Computed values

Task: estimate the DD-PBE0 on HSE06 geometries result for a vacancy of Si next to interstitial H in α-quartz SiO2 (space group P3221) (charge 0, spin 1/2, about C1 symmetry, nucleus: Si with 4 O at 1.61 to 1.62 Å, 3.11 Å from the atom with the most spin) (remark: the isotropic part lacks core polarization).
Answer: ²⁹Si isotropic hyperfine coupling constant 0.11 MHz and A$_{dip}$(²⁹Si) (A∥ = A$_{iso}$ + 2A_dip) -0.44 MHz

Q: What does CCSD(T)//ωB97X-D3(BJ) give for dissociative ionization of gaseous C$_{2}$F$_{5}$Br to CF$_{2}$Br⁺ + CF$_{3}$ + 2e⁻ by electron impact (parent molecule: bromopentafluoroethane)?
A: The thermochemical threshold at 0 K is 12.34 eV.

Q: What does rev-vdW-DF2 give for atomic H adsorbed on Ru(0001) precovered with 9.8 CH per nm² (1.02 nm² cell) (remark: this method missed its lab check on clean surfaces)?
A: The formation energy relative to H$_{2}$(g) is -0.51 eV and the adsorption energy difference from the bare surface (positive if weaker) is 0.11 eV.

Q: What does RPBE on r2SCAN geometries give for Al-for-Hf substitution in amorphous Hf$_{41}$Si$_{11}$N$_{48}$ (site-averaged) (remark: not checked against measurements; a learned potential made the glass; some hops end in hardly any well; sites were chosen for an easy hop of the host's atom)?
A: The vacancy exchange barrier with a neighboring Hf vacancy is 0.62 eV.

Q: What does PBEsol + dilute-defect thermodynamics give for Pt$_{2}$Al$_{3}$ (space group P$\bar{3}$m1, no. 164) (Pt-rich by 0.2 at.%) (remark: the same calculation in r2SCAN missed its lab check on diffusion in compounds; a lower path may exist)?
A: The Arrhenius activation energy of D$_{⊥c}$ for the Al antisite-vacancy pair at 300 °C, including defect formation and migration is 8.53 eV and the effective activation energy for divacancy-mediated diffusion in the basal plane at 300 °C (formation + migration) is 4.82 eV.

Q: What does optB88-vdW//r2SCAN+rVV10 give for the reaction [C4H9S]* + HfCl4 → Cl* + [C4H9S]HfCl3 at a full inhibitor layer of butanethiol (bound by BuSH → C4H9S* + ½ H2; 6.1 per nm²), less one molecule per cell, on clean Co(0001) (lateral cell area: 1.47 nm²) (remark: not checked against measurements; the separated products may be too high)?
A: The reaction energy including product desorption, relative to the separated reactants is 1.53 eV.

Task: estimate the binary-encounter-Bethe (BEB) theory on Hartree-Fock orbitals with an ωB97M-V threshold result for gaseous SiF3(StBu) (name: (tert-butanethiolato)trifluorosilane) (remark: not checked against measurements).
Answer: total cross section for ionization by electron impact at 70 eV 17.4 Å², total cross section for ionization by electron impact at 100 eV 17.5 Å², total cross section for ionization by electron impact at 200 eV 14.5 Å², total cross section for ionization by electron impact at 500 eV 8.83 Å² and total cross section for ionization by electron impact at 1000 eV 5.44 Å²

Q: What does DFT-r2SCAN give for an In atom (bonded to 4 O; 3.43 Å from the defect) at interstitial H (charge -1; as H on metal; nearest metals Ga at 1.7 Å, Zn at 1.8 Å, Ga at 3.1 Å, In at 3.4 Å and In at 3.5 Å) in low-density a-InGaZnO$_{4}$ (ρ = 4.75 g/cm³) (remark: not checked against measurements; a learned potential made the glass; usually not the lowest form at this charge; without the cell's charged background, about 0.2 eV higher per unit of positive charge; with the core hole its sign may differ)?
A: The initial-state In 1s core-level binding energy shift relative to the In average in the defect-free film is 0.06 eV and the In 1s BE shift (initial state only, same atom, defective minus pristine) is -0.30 eV.

Task: estimate the r2SCAN+rVV10 on rescaled rev-vdW-DF2 geometries result for O in place of one N atom in the top plane of the TiN(100) surface (remark: the same calculation in rev-vdW-DF2 missed its lab check on pure metals).
Answer: substitution energy (O taken from gaseous H2O minus H2, N returned to gaseous NH3 minus 3/2 H2) -0.59 eV

Q: What does harmonic transition-state theory on r2SCAN+rVV10//rev-vdW-DF2 give for the reaction Mo(C2H5)F* → Mo(C2H5)* + F* on Mo(110) (remark: the same calculation in rev-vdW-DF2 missed its lab check on barriers)?
A: The base-10 logarithm of the forward reaction rate constant in s⁻¹ at 200 °C is 5.4, the base-10 logarithm of the forward reaction rate constant in s⁻¹ at 300 °C is 6.7, the base-10 logarithm of the forward reaction rate constant in s⁻¹ at 400 °C is 7.6 and the log10 of the reverse rate coefficient in s⁻¹ per surface site at 300 °C, for unit coverages of the reacting species is 10.9.

Q: What does r2SCAN-D4//ωB97X-D3(BJ) give for the gas-phase dissociative electron attachment e⁻ + InMe2(OCH2CF3) → InMe2 + OCH2CF3⁻ (remark: not checked against measurements)?
A: The thermochemical threshold at 0 K is 1.14 eV.

Task: estimate the r2SCAN on r2SCAN+rVV10 geometries result for one triplet O2 molecule in organosilicate glass (SiCOH) with one methyl group to each Si (modelled as Si22C22O33H66) (at one cell's bottleneck, centred 1.5 Å from the nearest atom of the undisturbed glass, closest contact O to H 2.47 Å) (remark: not checked against measurements; the glass is a bond-switching model; the search can miss sites where the gas takes an electron or reacts; the gas only turns or shifts at the saddle; the top is approximate, as no saddle converged).
Answer: gas permeation barrier, taken as the maximum insertion energy along the easiest path through the glass with respect to the free gas 0.25 eV and diffusion energy barrier ΔE$_{diff}$ (top of the easiest pathway through the glass, with the lowest-energy site as zero) 0.32 eV